[PBEsol] palladium pyrophosphate (Pd2P2O7) (C2/c, No. 15), Au_{Pd} defect (site 2 of 2), 1/8 substitution: substitution energy E_sub = 1.1 eV
[HSE12s] Ti2V2GeSi (P4mm, No. 99), Mo_{V} defect, 1/8 substitution: density of states within about 0.4 eV of the Fermi energy = 0.415 states/eV per atom
[PBEsol] Ba2Au5SbAs2 (P-4m2): formation energy from the elements = -0.4 eV atom⁻¹
[PBEsol] Mg2ZnO3 (010) (Cmmm, No. 65), 6.4 Å thick layer: electron affinity (EA) = 3.1 eV